Calculated properties

## C14H13N5O2S (P-1, no. 2)
r2SCAN+rVV10 shifted to the HSE06 gap results
RI at 589 nm (vibration direction 32° from a): 1.58
RI at 589 nm (vibration direction 31° from b): 2.24
n (λ = 589 nm, E at 48° to c): 2.34

## erbium nickel arsenide ErNi4As2 (P42/mnm, no. 136)
r²SCAN results
formation energy per atom: -0.66 eV/atom

## LiMoO2(AsO4) (P21, no. 4)
r2SCAN with spin–orbit coupling results
spin-orbit-induced spin splitting in the valence band: 0.00 meV
conduction-band spin splitting Δc: 0.00 meV

## Ta-Nb-W compound Ta8Nb3W2 (P-1, no. 2)
r²SCAN results
formation energy per atom: -0.04 eV/atom